Calculated properties

* the aqueous cleavage of the Ge-Si bond of Ge(SiH3)3-SiH3 (a cluster model of SiGe) by water (helped by H3PO4), 3 further explicit waters, etchant at 1 mol/L, direct path with no adduct: r²SCAN-D4/SMD//B3LYP-D4 (remark: this method missed its lab check; ωB97M-V's barriers for Ge and SiGe are far above those from measured etch rates) overall free-energy barrier ΔG‡ (25 °C, largest climb from the reactants or any earlier minimum) 192.0 kJ/mol, common logarithm of the transition-state theory (TST) rate per bond per second in 1 molar etchant at 25 °C -20.8
* SiF$_{3}$–OSi(OH)$_{3}$ + H2O (aqueous Si–O cleavage, SiO$_{2}$ cluster model), 4 further explicit waters, in pure water, associative path: ωB97M-V/SMD//B3LYP-D4 (remark: this method missed its lab check) overall free-energy barrier ΔG‡ (25 °C, largest climb from the reactants or any earlier minimum) 35.1 kJ/mol, log10 of the Eyring rate constant per bond (s⁻¹) in pure water at 25 °C 6.6
* the aqueous cleavage of the Sn-O bond of Sn(CH3)2(OH)-OSn(OH)2CH3 (a cluster model of a tin-oxo resist) by HCl, 3 further explicit waters, etchant at 1 mol/L, its parts already together, a path on which the metal first binds the new group: ωB97M-V/C-PCM//B3LYP-D4 (remark: this method missed its lab check; the vibrations don't confirm a saddle; a lower path may exist; the metal has fewer neighbors than in many solids, so may react far more easily than its film; the metal may hold too few waters; ωB97M-V's barriers on metals are below measured ones; forms with a further bridge, which can be much lower, were left out) overall free-energy barrier ΔG‡ (25 °C, largest climb from the reactants or any earlier minimum) 31.0 kJ/mol, lg(k/s⁻¹) per bond from Eyring theory at 25 °C and c(preassociated etchant) = 1 mol/L 7.4
* aqueous-phase silicon–carbon bond oxidation of Si(OH)F$_{2}$-CH$_{3}$ (a model cluster for a low-dielectric-constant organosilicate) with H$_{2}$O$_{2}$ as the oxidant, 3 further explicit waters, etchant at 1 mol/L, an alternative to the lowest path found, multistep oxidation: ωB97M-V/SMD//B3LYP-D4 (remark: this method missed its lab check) overall free-energy barrier ΔG‡ (25 °C, largest climb from the reactants or any earlier minimum) 149.1 kJ/mol
* the aqueous oxidation of the Ge-Si bond of GeH2(SiH3)-SiH3 (a cluster model of SiGe) by Br2, 3 further explicit waters, etchant at 1 mol/L, one-step oxidation: ωB97M-V/C-PCM//B3LYP-D4 (remark: this method missed its lab check; ωB97M-V's barriers for Ge and SiGe are far above those from measured etch rates) overall free-energy barrier ΔG‡ (25 °C, largest climb from the reactants or any earlier minimum) 111.9 kJ/mol, common logarithm of the transition-state theory (TST) rate per bond per second in 1 molar etchant at 25 °C -6.8
* hydrolysis of the Si–Br bond in Si(SiH$_{3}$)$_{3}$–Br (a cluster model of halogen-etched silicon) in aqueous solution, 4 further explicit waters, in pure water, associative path: PBE0-D3(BJ)/SMD//B3LYP-D4 (remark: this method missed its lab check; rough, as its top isn't a saddle) overall free-energy barrier ΔG‡ (25 °C, largest climb from the reactants or any earlier minimum) 39.7 kJ/mol, log10 of the Eyring rate constant per bond (s⁻¹) in pure water at 25 °C 5.8
* Si-O bond breaking by F⁻(aq) in SiO$_{2}$ modeled as a SiF$_{3}$-OSi(OH)$_{3}$ cluster, 2 further explicit waters, etchant at 1 mol/L, associative path: PBE0-D3(BJ)/SMD//B3LYP-D4 (remark: this method missed its lab check) overall free-energy barrier ΔG‡ (25 °C, largest climb from the reactants or any earlier minimum) 48.8 kJ/mol, common logarithm of the transition-state theory (TST) rate per bond per second in 1 molar etchant at 25 °C 4.2
* Hf-N cleavage by F⁻(aq) in HfF$_{3}$-NHHf(OH)$_{3}$ (oxidized Hf nitride surface, cluster model), 3 further explicit waters, etchant at 1 mol/L, a path on which the metal first binds the new group: ωB97M-V/C-PCM//B3LYP-D4 (remark: this method missed its lab check; the metal has fewer neighbors than in many solids, so may react far more easily than its film; the metal may hold too few waters; ωB97M-V's barriers on metals are below measured ones; forms with a further bridge, which can be much lower, were left out) overall free-energy barrier ΔG‡ (25 °C, largest climb from the reactants or any earlier minimum) 114.9 kJ/mol, common logarithm of the transition-state theory (TST) rate per bond per second in 1 molar etchant at 25 °C -7.3
* attack by H$_{2}$O$_{2}$, with retention of its O–O bond, that ruptures the Ga–O bond of a Ga(OH)F(H$_{2}$O)-OGa(OH)$_{2}$(H$_{2}$O) cluster representing Ga$_{2}$O$_{3}$ in aqueous medium, 3 further explicit waters, etchant at 1 mol/L, a path on which the metal first binds the new group: PBE0-D3(BJ)/SMD//B3LYP-D4 (remark: this method missed its lab check; the metal has fewer neighbors than in many solids, so may react far more easily than its film; the metal may hold too few waters; ωB97M-V's barriers on metals are below measured ones; forms with a further bridge, which can be much lower, were left out) overall free-energy barrier ΔG‡ (25 °C, largest climb from the reactants or any earlier minimum) 34.5 kJ/mol, common logarithm of the transition-state theory (TST) rate per bond per second in 1 molar etchant at 25 °C 6.7
* wet-etch step in which HF in water breaks the Si-O bond of the SiO$_{2}$ cluster model Si(OH)$_{2}$F-OSiH$_{3}$, 6 further explicit waters, etchant at 1 mol/L, an alternative to the lowest path found, associative path: ωB97M-V/SMD//B3LYP-D4 (remark: this method missed its lab check) overall free-energy barrier ΔG‡ (25 °C, largest climb from the reactants or any earlier minimum) 34.3 kJ/mol
* Si-N bond breaking by H2O, with assistance from H$_{3}$PO$_{4}$, in the water-solvated Si(NH$_{2}$)$_{3}$-NHBH$_{2}$ cluster model of SiBN, 3 further explicit waters, etchant at 1 mol/L, an alternative to the lowest path found, associative path: LC-ωPBE-D3(BJ)/SMD//B3LYP-D4 (remark: this method missed its lab check; ωB97M-V's Si-N barriers are far below those from measured etch rates) overall free-energy barrier ΔG‡ (25 °C, largest climb from the reactants or any earlier minimum) 98.3 kJ/mol
* Ge-O bond breaking by F⁻(aq) in GeO$_{2}$ modeled as a Ge(OH)$_{3}$-OGe(OH)$_{3}$ cluster, 4 further explicit waters, etchant at 1 mol/L, associative path: ωB97M-V/SMD//B3LYP-D4 (remark: this method missed its lab check) overall free-energy barrier ΔG‡ (25 °C, largest climb from the reactants or any earlier minimum) 60.4 kJ/mol, common logarithm of the transition-state theory (TST) rate per bond per second in 1 molar etchant at 25 °C 2.2, base-10 logarithm of the second-order rate constant per bond in L/(mol·s) from the Eyring equation at 25 °C and infinite dilution 4.8
* reaction of the HF$_{2}$⁻ anion with SiF$_{3}$–NHCH$_{3}$ (model compound for SiCN) that cleaves the Si–N linkage in water, 3 further explicit waters, etchant at 1 mol/L, an alternative to the lowest path found, associative path: LC-ωPBE-D3(BJ)/SMD//B3LYP-D4 (remark: this method missed its lab check; ωB97M-V's Si-N barriers are far below those from measured etch rates) overall free-energy barrier ΔG‡ (25 °C, largest climb from the reactants or any earlier minimum) 65.8 kJ/mol
* HF-mediated aqueous Si-O bond scission in Si(C$_{2}$H$_{5}$)(CH$_{3}$)$_{2}$-OSiH$_{3}$, modelling a silylated oxide or a low-k film, 3 further explicit waters, etchant at 1 mol/L, direct path with no adduct: LC-ωPBE-D3(BJ)/SMD//B3LYP-D4 (remark: this method missed its lab check) overall free-energy barrier ΔG‡ (25 °C, largest climb from the reactants or any earlier minimum) 109.3 kJ/mol, common logarithm of the transition-state theory (TST) rate per bond per second in 1 molar etchant at 25 °C -6.4
* Nb–O bond cleavage in NbO(OH)2-ONbO(OH)2 (a cluster model of Nb2O5) by H3PO4 in aqueous solution, pathway with the entering group first bound to the metal, at 1 M etchant with 3 more explicit waters: PBE0-D3(BJ)/SMD//B3LYP-D4 (remark: this method missed its lab check; the metal has fewer neighbors than in many solids, so may react far more easily than its film; the metal may hold too few waters; ωB97M-V's barriers on metals are below measured ones; forms with a further bridge, which can be much lower, were left out) overall free-energy barrier ΔG‡ (25 °C, largest climb from the reactants or any earlier minimum) 30.5 kJ/mol, common logarithm of the transition-state theory (TST) rate per bond per second in 1 molar etchant at 25 °C 7.4
* aq. HO$_{2}$⁻ oxidation of SiH(SiH$_{3}$)F-SiH$_{3}$ (Si-Si bond, Si cluster model), 3 further explicit waters, etchant at 1 mol/L, multistep oxidation: DLPNO-CCSD(T)/CBS//B3LYP-D4 plus ωB97M-V/SMD solvation (remark: this method missed its lab check; another of the molecules may react from a side branch more easily) overall free-energy barrier ΔG‡ (25 °C, largest climb from the reactants or any earlier minimum) 26.5 kJ/mol, common logarithm of the transition-state theory (TST) rate per bond per second in 1 molar etchant at 25 °C 8.1